formula  symmetry  method  ΔEf [eV/atom]
BaGa2O4  Ama2, #40  DFT (PBEsol)  -2.27
LaCuAl2Ga  I4mm, #107  DFT (PBEsol)  -0.56